A two-dimensional crystal of TaS2 (tantalum(IV) sulfide) (two layers, parallel, S over Ta) was studied in LDA, where its work function equals 5.33 eV.
A sheet of C (two layers, parallel, C over C) was studied in LDA (remark: doubtful), where its work function equals 4.50 eV.